Computed values

At the DD-PBE0 on HSE06 geometries level, a palladium substitutional on zinc (Pd(Zn)) in ZnO (charge -1, spin 1/2, about Cs symmetry, nucleus: Zn with 4 O at 1.95 to 1.98 Å, 2.96 Å from the atom with the most spin, mean of 2 alike) (remark: the isotropic part lacks core polarization) shows an a_iso(⁶⁷Zn) of -6.03 MHz and an axial hyperfine parameter b(⁶⁷Zn) (where A∥ = a + 2b) of -0.61 MHz.